Calculated properties

## thermal Ni(CH2CHCH2)Cp/O₂/H₂ ALD of Ni on Ni(111), doses: 10 Pa for 2 s then 100 Pa for 10 s then 100 Pa for 10 s, with 5 s purges
a mean-field microkinetic model on r²SCAN+rVV10//rev-vdW-DF2 (worse than guessing on published processes) results
remark: this model missed its lab check; the model has no sink for the precursor's carbon, so any that stays limits growth
ALD window start temperature (temperature scan 50 to 400 °C): 100 °C